Calculated properties

Calculations on monoclinic ZnCdTe₂ (#6) with HSE06 yield a calculated band gap of 1.77 eV.
With r²SCAN, we obtain for monoclinic Mo₈W₂Nb (#12) (-2.4% equibiaxial strain in (010)) a calculated band gap of 0.00 eV.